Computed values

SnCdPt [F-43m] by BEEF-vdW => E_f -0.37 eV atom⁻¹
SrSnO3 [Imma] by DFT-r2SCAN => me* 0.34 m_0
TiGeO3 [R-3] by rev-vdW-DF2 => E_f -2.42 eV atom⁻¹
MnCu2P2 [P-3m1] by DFT-r2SCAN => maximum on-site magnetic moment 3.76 μ_B, spontaneous magnetization 0.55 T, Fermi-level spin polarization magnitude 47 %, magnetic energy difference ΔE = E_other − EFM (lowest-energy other order) 82 meV per magnetic atom